{"compound": "Fe-Co-Ni compound Fe3Co2Ni", "space_group": "P4mm", "system": "(110) surface plane, 3.5 Å thin film", "method": "HISS", "density of states within about 0.2 eV of the Fermi level [states/eV per atom]": 0.120, "spin polarisation near the Fermi level [%]": 98.88, "largest spin moment on one atom [μB]": 3.319}
{"compound": "magnesium scandium gold silicide MgScAu2Si2", "space_group": "P-6m2", "system": "(11-20) surface plane, 8.4 Å thin film", "method": "GGA-PBEsol", "density of states within about 0.2 eV of the Fermi level [states/eV per atom]": 0.462}
{"compound": "Sr-Mg-Ti-Pt compound SrMgTiPt2", "space_group": "I-4m2", "system": "(100) surface plane, 4.3 Å thin film", "method": "GGA-PBEsol", "density of states within about 0.2 eV of the Fermi level [states/eV per atom]": 1.090}
{"compound": "Al-Sn compound AlSn4", "space_group": "Ccce", "system": "(001) surface plane, 9.9 Å thin film", "method": "r²SCAN", "density of states within about 0.2 eV of the Fermi level [states/eV per atom]": 0.422}
{"compound": "Pt-Au compound Pt4Au5", "space_group": "I4/mmm", "method": "r²SCAN+D3(BJ)-ATM+SOC", "density of states within about 0.2 eV of the Fermi level [states/eV per atom]": 0.640}
{"compound": "Sr-Pd-In-Sn compound SrPd2InSn", "space_group": "P4/nmm", "system": "(100) surface plane, 4.7 Å thin film", "method": "TASK", "density of states within about 0.2 eV of the Fermi level [states/eV per atom]": 0.553}
{"compound": "CaLa2O2", "space_group": "I4/mmm", "system": "(101) surface, 12.0 Å film", "method": "HSE12", "density of states within about 0.2 eV of the Fermi level [states/eV per atom]": 0.446}
{"compound": "Ti-Pt-Al compound TiPt2Al4", "space_group": "R-3m", "system": "(0001) surface plane, 13.8 Å thin film", "method": "HSE", "density of states within about 0.2 eV of the Fermi level [states/eV per atom]": 0.179, "spin polarisation near the Fermi level [%]": -4.20, "largest spin moment on one atom [μB]": 0.775}